Simulation summary

compound  space group  theory  result
Co3Pd  I4/mmm  DFT (r2SCAN)  principal EFG component V_zz at the Pd site -0.22 ×10²¹ V/m²; η_Q(Pd) 0.00; Pd quadrupolar coupling constant C_Q (absolute value) 3.57 MHz; highest ν_NQR(Pd) 1.07 MHz
Ba5Si6  Cmmm  DFT (r2SCAN)  unscreened Drude plasma energy 2.39 eV; minimum unscreened plasma energy over polarizations 1.23 eV; first (lowest) plasmon energy 10.93 eV; solar absorptance at zero transmittance 59 %; daylight transmittance of a 10 nm film 42 %; hyperbolic spectral bandwidth Δ(ħω) 0.00 eV
La3CO2  Fddd  DFT (r2SCAN)  formation energy from the elements -2.17 eV per atom
In3Sb2  P-3m1  r²SCAN+rVV10  ω_p 4.39 eV; √⟨v_F²⟩ 8.15 ×10⁵ m/s; interconnect figure of merit ρλ 22.0 ×10⁻¹⁶ Ω m²; smallest intraband plasma frequency 3.55 eV; maximum plasma frequency 4.75 eV; resistivity × MFP along the best axis 19.1 ×10⁻¹⁶ Ω m²
SrCaMgAs2 (strontium calcium magnesium arsenide)  Cmc21  r²SCAN+rVV10  average electron effective mass 0.36 mₑ
Li3Ni2Fe2O8  P-1  r²SCAN+U  effective density of states in the valence band at room temperature 3.7e+19 cm^-3; splitting between the top valence band and the next same-spin band 0.13 eV; E_VBM − E_VBM(opposite spin) 0.85 eV
MgBa4Sb3O12  Im-3m  DFT (r2SCAN)  unscreened Drude plasma energy 2.47 eV; first (lowest) plasmon energy 1.24 eV; interband absorption edge 4.03 eV; width of the transparency window above the plasmon 2.79 eV; solar absorptance at zero transmittance 79 %; daylight transmittance of a 10 nm film 97 %
Ag2InGa2 intermetallic  C2/m  DFT (r2SCAN)  hyperbolic spectral bandwidth Δ(ħω) 0.00 eV; interband ε_2 averaged over 800–2500 nm 41